{"formula": "Ba9Ge4O", "sg": "#87", "xc": "r2SCAN+rVV10", "modulus of elasticity in shear [GPa]": 16, "Young's modulus [GPa]": 41}
{"formula": "SmCuAl3(103) surface", "sg": "#107", "xc": "r2SCAN", "surface energy γ [J/m^2]": 1.53}
{"formula": "BaCr(PO4)2", "sg": "C2/m", "xc": "r2SCAN+U", "modulus of elasticity in shear [GPa]": 47, "Young's modulus [GPa]": 116}
{"formula": "Sc3Ge7", "sg": "#65", "xc": "PBEsol", "computed VBM–CBM gap [eV]": 0.00}
{"formula": "Al2SnI8", "sg": "C2/m", "xc": "HSE06", "computed VBM–CBM gap [eV]": 3.27}
{"formula": "LiTl3O2", "sg": "C2/m", "xc": "r2SCAN", "electron density-of-states effective mass [m₀]": 1.13, "valence-band DOS effective mass [m₀]": 2.83, "r²SCAN mean hole effective mass m_h* [m₀]": 1.36, "minimum CB to CB+1 separation ΔE_min around the CBM [eV]": 0.77, "m*_e along the lightest axis [m₀]": 0.20, "m*_e along the heaviest axis [m₀]": 1.47}
{"formula": "Heusler ScPd2Sn(331) surface", "xc": "r2SCAN", "surface energy γ [J/m^2]": 1.35}
{"formula": "Zr2TaTe6", "sg": "#12", "xc": "r2SCAN+rVV10", "total magnetic moment per atom [μ_B/atom]": 0.00}
{"formula": "Sc3SnO(110) surface", "sg": "#127", "xc": "r2SCAN", "surface energy γ [J/m^2]": 1.16}
{"formula": "ordered MgTe0.5Se0.5", "sg": "#160", "case": "interstitial Au atom", "xc": "the study of a defect in DD-RSH-CAM (with r2SCAN+rVV10's lattice and size correction)", "depth of the defect donor level below the conduction band edge (DD-RSH-CAM functional) [eV]": 0.94, "defect acceptor ionization energy E_A − E_V from DD-RSH-CAM [eV]": 2.50, "deepest defect level from the nearest band edge (DD-RSH-CAM) [eV]": 0.94}
{"formula": "D022 vanadium trialuminide(101) surface", "xc": "r2SCAN", "electron work function [eV]": 4.37}
{"formula": "Mg2Ti3O8", "sg": "#186", "case": "neutral O monovacancy, O-rich", "xc": "r2SCAN", "formation energy E_f [eV]": 5.41}